Computed values

(110) CoCu2Al2 surface (space group I4mm, No. 107), 6.3 Å thin film
functional: r2SCAN+rVV10
magnetic moment: 0.26 Bohr magnetons per atom

CoPd2 (space group Immm), (001) surface, 16.2 Å film
functional: PBEsol+SOC
magnetic moment: 0.90 Bohr magnetons per atom

MnRhIrSi (space group F-43m, No. 216)
functional: r2SCAN
magnetic moment: 1.25 Bohr magnetons per atom

(010) Cs2K2OsO4 surface (space group C2/m, No. 12), 9.6 Å thin film
functional: r2SCAN+D3(BJ)
magnetic moment: 0.22 Bohr magnetons per atom

Fe5AgPt3Ni (space group Pmm2, No. 25)
functional: HISS
magnetic moment: 1.80 Bohr magnetons per atom

CoPt3Ni3 (space group Imm2, No. 44)
functional: LDA
magnetic moment: 0.68 Bohr magnetons per atom

(110) WCrFeAl surface (space group F-43m, No. 216), 6.2 Å thin film
functional: PBEsol
magnetic moment: 0.56 Bohr magnetons per atom

NiFe, (110)-oriented film, t_film ≈ 9 Å, surface ∥ parent {100}_cubic, outermost Fe → Co
functional: PBEsol
magnetic moment: 1.48 Bohr magnetons per atom

Zr3VSe8 (space group R-3m, No. 166)
functional: HSE06+D3(BJ)
remark: doubtful: the run may have ended in a false, metastable or unconverged electronic or spin state
magnetic moment: 0.13 Bohr magnetons per atom

Ba2NiF6 (space group P-3m1)
functional: WC
magnetic moment: 0.22 Bohr magnetons per atom

(100) CoCrAs2 surface (space group Pmn21, No. 31), 10.4 Å thin film
functional: HSE06
magnetic moment: 0.98 Bohr magnetons per atom

Ta5TiWCo5 (space group Cm, No. 8)
functional: PBEsol
remark: not the ground state
magnetic moment: 0.53 Bohr magnetons per atom

Ti2Cr2AlGa11 (space group Fmm2, No. 42)
functional: r2SCAN
magnetic moment: 0.29 Bohr magnetons per atom

Ti2Cr2C3 (space group C2/m), (001) surface, 9.6 Å film
functional: LDA
magnetic moment: 0.00 Bohr magnetons per atom

VIrCuGa, (110)-oriented film, t ≈ 10 Å, outermost Cu atoms replaced with Ag
functional: PBEsol
magnetic moment: 0.16 Bohr magnetons per atom

(001) MnAsSe surface (space group P21/c, No. 14), 10.7 Å thin film
functional: PBEsol
magnetic moment: 0.33 Bohr magnetons per atom

Mn3Pt (space group Pm-3m), (111) surface, 4.1 Å film
functional: PBEsol
magnetic moment: 0.00 Bohr magnetons per atom

Fe4Ir4Mn4Al3Ga (space group P-43m)
functional: r2SCAN
magnetic moment: 1.74 Bohr magnetons per atom

VFe2Pt3, (110) film, about 8 Å thick ({110} on the underlying tetragonal axes)
functional: r2SCAN
remark: doubtful
magnetic moment: 1.22 Bohr magnetons per atom

NdZnAsO (space group P4/nmm, No. 129)
functional: HSE06
magnetic moment: 0.75 Bohr magnetons per atom

LaCo2 (space group P6/mmm), (11-20) surface, 5.8 Å film
functional: PBEsol
magnetic moment: 0.76 Bohr magnetons per atom

(110) La2CrGa6 surface (space group Fm-3m, No. 225), 9.4 Å thin film
functional: HSE06
remark: not the ground state
magnetic moment: 0.44 Bohr magnetons per atom

CoNi3Cu3 (space group Cm, No. 8)
functional: r2SCAN
magnetic moment: 0.55 Bohr magnetons per atom

(110) Fe6PtPdNi2 surface (space group P4mm, No. 99), 7.5 Å thin film
functional: AM05
magnetic moment: 1.94 Bohr magnetons per atom